{"compound": "monoclinic ZrO2", "space_group": "P21/c", "system": "Ru on Zr's site, charge +1, spin 3/2, about C1 symmetry, nucleus: Zr with 7 O at 2.05 to 2.33 Å, 3.37 Å from the atom with the most spin", "method": "DD-PBE0 on HSE06 geometries", "remark": "hardly checked against measurements for such a metal; the isotropic part lacks core polarization", "axial ⁹¹Zr hyperfine coupling b (A∥ = a + 2b) [MHz]": -0.65}
{"compound": "ordered Hf0.5Zr0.5O2", "space_group": "Pc, no. 7", "system": "N–Sc complex (N_{O}–Sc_{Hf}), polar orthorhombic phase, Hf and Zr in alternate (001) planes, charge +1, spin 1/2, on the O site with 2 Hf and 1 Zr at a mean 2.11 Å, about C1 symmetry, nucleus: Zr with 6 O at 2.04 to 2.24 Å and 1 N at 2.21 Å, 2.21 Å from the atom with the most spin", "method": "r2SCAN on HSE06 geometries", "remark": "the isotropic part lacks core polarization; in a test radical the isotropic part was over 25% off the all-electron value", "axial ⁹¹Zr hyperfine coupling b (A∥ = a + 2b) [MHz]": 0.19}
{"compound": "zircon-type ZrSiO4", "system": "vacancy–H complex (V_{O}–H_{i}), charge 0, spin 1/2, about Cs symmetry, nucleus: Zr with 7 O at 2.14 to 2.29 Å, with the most spin", "method": "DD-PBE0 on HSE06 geometries", "remark": "hardly checked against measurements for such a metal; this charge is never the stable one; the orbital term is left out, and may be large; the isotropic part lacks core polarization", "axial ⁹¹Zr hyperfine coupling b (A∥ = a + 2b) [MHz]": -16.3}